| compound | symmetry | theory | result | observed |
|---|---|---|---|---|
| RuCoAl2 | No. 107 | PBEsol | density 7.228 g/cm³; mean distance to the nearest neighbour 2.493 Å; lattice constant a 5.815 Å; lattice constant c 11.63 Å | - |
| CsInSe | No. 63 | r2SCAN | density 4.596 g/cm³; mean distance to the nearest neighbour 3.068 Å; lattice constant a 7.448 Å; lattice constant b 10.16 Å; lattice constant c 6.241 Å; mean distance from the In site to its 2 nearest neighbours 2.915 Å | - |
| SbNbCl8 | Cmmm | PBE+D3(BJ) | density 3.079 g/cm³; mean distance to the nearest neighbour 2.393 Å; lattice constant a 7.257 Å; lattice constant b 9.939 Å; lattice constant c 7.452 Å; mean distance from the Cl site to its first shell of neighbours 2.394 Å | - |
| Au9In2Sn | No. 164 | r2SCAN | density 15.75 g/cm³; mean distance to the nearest neighbour 2.945 Å; lattice constant a 5.974 Å; lattice constant c 7.238 Å; mean distance from the Au site to its 12 nearest neighbours 2.976 Å | - |
| CsLiO | No. 194 | LDA | density 5.354 g/cm³; mean distance to the nearest neighbour 2.361 Å; lattice constant a 3.496 Å; lattice constant c 9.134 Å; mean distance from the Cs site to its 12 nearest neighbours 3.048 Å | - |
| rock-salt CdTe | No. 225 | PBE | density 6.996 g/cm³; mean distance to the nearest neighbour 3.054 Å; lattice constant a 6.108 Å; mean distance from the Cd site to its 6 nearest neighbours 3.054 Å | CdTe (zincblende, F-43m): density 5.8 g/cm³ (300 K) |
| RbLaZr2O6 | No. 123 | PBE | density 5.751 g/cm³; mean distance to the nearest neighbour 2.248 Å; lattice constant a 4.161 Å; lattice constant c 8.383 Å; mean distance from the Zr site to its 6 nearest neighbours 2.100 Å | - |
| Cs2MoCdF6 | No. 225 | PBE | density 3.906 g/cm³; mean distance to the nearest neighbour 2.401 Å; lattice constant a 10.00 Å; mean distance from the Cd site to its 6 nearest neighbours 3.024 Å | - |